DFT results

1. Mg2GaSbN4 in Pmn21, (230) surface: r²SCAN surface energy 1.47 J/m²
2. O6Sc3V(21-31) in R-3, #148: r²SCAN (remark: may be polar) surface energy 1.41 J/m²